Computed values

* Sr2ZnO2(SeO4) [P1, No. 1]: r2SCAN formation energy -1.97 eV/atom
* Ba5C2F2 [C2/m, No. 12]: r2SCAN formation energy -1.01 eV/atom